Calculated properties

HSE06 ΔSCF on r²SCAN geometries predicts that a Ga atom (neighbours O at 1.84, 1.86, 1.94, 2.11 and 2.17 Å; nearest metal Ga at 2.87 Å; 3.05 Å from the defect) at an O vacancy (charge +2; the missing O was bonded to 1 In and 2 Ga; nearest metals In at 2.4 Å, Ga at 2.4 Å, Zn at 2.7 Å, Zn at 2.8 Å and Zn at 3.0 Å) in a-InGaZnO (In:Ga:Zn = 1:2:1) (remark: not checked against measurements; a learned potential made the glass; without the cell's charged background, about 0.2 eV higher per unit of positive charge) has a Ga 2p XPS binding energy shift vs. the mean over Ga atoms in the defect-free film of 0.07 eV.
r²SCAN (VASP) predicts that substitutional Sn solute on the Ag site at a coherent (111) twin boundary in Ag (Fm-3m) (remark: this method missed its lab check) has a Δγ per 1% of sites (dilute random solution estimate) of -0.9 mJ/m².
r²SCAN ΔSCF on HSE06 geometries gives an added Sn atom (bonded to 6 O at 2.02 to 2.15 Å; 3.3 Å into the amorphous InGaZnO4 from the interface) at Sn on Ga's site (charge +1; 3.3 Å into the amorphous InGaZnO4 from the interface) in a stack of amorphous HfO2 on amorphous InGaZnO4 (remark: atoms' shifts narrowly missed their lab check; one small model of the interface; includes a wider rearrangement of the stack) a Sn 3d5/2 core-level binding energy referenced to the a-InGaZnO4 VBM (calibrated against one experimental line) of 485.15 eV.
PBEsol + non-self-consistent spin-orbit coupling on rescaled r²SCAN geometries gives a freestanding NW (wire axis ∥ [2-1-10], D = 0.58 nm) of Al3Pd2 (P-3m1) (periodic Al4Pd3 cell of 7 atoms, current parallel to the wire, at 300 K) (remark: not checked against measurements) a conductance in the ballistic limit of 4.07 G₀, a ballistic electrical conductance divided by cross-section area of 1.20 ×10¹⁵ S/m², a ballistic conductance per unit area relative to bulk of 2.16 and a relative conductivity σ/σ_bulk (constant-τ approximation, same τ for both) of 1.49.
r²SCAN-D4/SMD//B3LYP-D4 gives aqueous Si-N acid hydrolysis of Si(OH)3-NHSiH3 (SiN cluster model) with H3O⁺ (1 further explicit water, etchant at 1 mol/L, associative path) (remark: this method missed its lab check; with so few waters the barrier may be far off; ωB97M-V's Si-N barriers are far below those from measured etch rates) a Gibbs free energy of activation ΔG‡ at 25 °C for the greatest climb from the reactants or any previously reached minimum of 21.5 kJ mol⁻¹ and a log10 of the reaction rate per bond in 1/s from the Eyring equation at 25 °C with 1 M etchant of 9.0.
LAK on r²SCAN geometries predicts that a Zn atom (bonded to 4 O at 1.90 to 2.10 Å) in a-InGaZnO (In:Ga:Zn = 2:1:3) (defect-free, melt-quenched sample 3) (remark: such values missed their lab check; a learned potential made the glass) has a ⁶⁷Zn quadrupolar coupling constant C_Q of 31.0 MHz.
rev-vdW-DF2 gives the Lu(iPr-guan)3 crystal (hypothetical molecular crystal, P-1, primitive cell containing 2 f.u., structure prototype: the Er analog) a mean Lu-N bond length of 2.319 Å, a smallest intermolecular H–H separation of 2.19 Å, a closest approach of carbon and hydrogen atoms in different molecules of 2.77 Å and a smallest intermolecular C–C separation of 3.51 Å.
r2SCAN gives Zn_i in TaN (P-6m2) a partial charge on zinc from Bader analysis of 0.03 e, a local magnetic moment on Zn of 0 μB, a defect relaxation volume of 15.4 Å³, a shortest Zn-N interatomic distance of 1.87 Å and a shortest Zn-Ta interatomic distance of 2.37 Å.
ωB97M-V/SMD//B3LYP-D4 predicts that Si–N bond cleavage in Si(NHSiH3)2(NH2)-NHSiH3 (a silicon nitride cluster model) by HF2⁻ with NH4⁺ in aqueous solution (3 additional explicit water molecules, 1 M preassociated etchant, associative pathway) (remark: this method missed its lab check; probably overstates the barrier, as another protonated group would leave first; ωB97M-V's Si-N barriers are far below those from measured etch rates) has a Gibbs free energy of activation ΔG‡ at 25 °C for the greatest climb from the reactants or any previously reached minimum of 47.4 kJ mol⁻¹ and a decadic logarithm of the Eyring–Polanyi rate per bond in s⁻¹ at 25 °C with the pre-formed etchant complex at 1 mol dm⁻³ of 4.5.
PBE0-D3(BJ)/SMD//B3LYP-D4 gives H2PO4⁻ attack on a Hf(OH)3-OHf(OH)3 cluster representing HfO2 with Hf–O bond rupture in aqueous medium (microsolvated by 3 extra waters, 1 mol/L etchant, metal binds the entering ligand first) (remark: this method missed its lab check; the metal has fewer neighbors than in many solids, so may react far more easily than its film; the metal may hold too few waters; ωB97M-V's barriers on metals are below measured ones; forms with a further bridge, which can be much lower, were left out) a Gibbs free energy of activation ΔG‡ at 25 °C for the greatest climb from the reactants or any previously reached minimum of 37.9 kJ mol⁻¹ and a log10 of the reaction rate per bond in 1/s from the Eyring equation at 25 °C with 1 M etchant of 6.2.
r2SCAN gives N on O's site next to N on O's site in α-quartz GeO2 (P3121) (charge +1, C1 symmetry, local vibrational mode: the highest of 5, mainly a stretch of N-N) (remark: its lab check passed, but had no case like this) a vibrational frequency in the harmonic approximation of 1146 cm⁻¹ and a harmonic LVM frequency (defect nitrogen pair as ¹⁵N¹⁵N instead of ¹⁴N¹⁴N) of 1108 cm⁻¹.
HSE06//r²SCAN+rVV10 gives hydroxylated monoclinic ZrO2(001), with 7.5 bridging OH per nm², after replacing 7.5 OH per nm² by F (1.07 nm² slab cell) a ΔE_vac vs. the unmodified surface (referenced to the potential deep in the slab) of 0.90 eV.
r²SCAN+rVV10 gives a Ge dangling bond (backed by three Ge) near the interface of SiO2 on Ge(001) (0.7 Å into the Ge from interface 1, total charge 0, reaction: Ge• + HCl → Ge-Cl + H) (remark: one path at one site in one model; the released atom ends up bonded, not free; an end point may not be fully relaxed; the reactants have a lower arrangement; not checked against measurements) a relative energy of the initial state (zero: separated neutral dangling bond and HCl gas molecule) of 0.30 eV.
r²SCAN on HSE06 geometries predicts that Y on La's site next to interstitial H in hexagonal La2O3 (P-3m1) (charge 0, spin 1/2, about Cs symmetry, nucleus: O with 1 Y at 2.24 Å, 3 La at 2.38 to 2.46 Å and 1 H at 2.56 Å, 2.56 Å from the atom with the most spin) (remark: this charge is never the stable one) has a quadrupolar coupling constant χ of oxygen-17 of -0.38 MHz and a Voronoi atomic spin population ρ of 0.039 electrons.
HISS predicts that a Ge dangling bond with three Ge back-bonds in the near-interface region of Ge(001) covered by GeO2 (1.5 Å into the Ge from interface 2, total charge 0, reaction: Ge• + H2 → Ge-H + H) (remark: one path at one site in one model; not checked against measurements) has a reaction energy from isolated reactants to isolated products of 1.58 eV.
LAK on r²SCAN geometries gives a Zn atom (bonded to 3 O and 1 H; to 4 O without the defect; 1.77 Å from the defect) at an O vacancy holding one H (charge +1; as H on metal; the missing O was bonded to 1 In, 1 Ga and 1 Zn; nearest metals Ga at 1.9 Å, Zn at 2.2 Å, Zn at 2.7 Å, In at 3.0 Å and Ga at 3.7 Å) in a-InGaZnO (In:Ga:Zn = 2:1:2) (remark: such values missed their lab check; a learned potential made the glass; the sign means little, as η is near 1) a ⁶⁷Zn quadrupolar coupling constant C_Q of 21.8 MHz.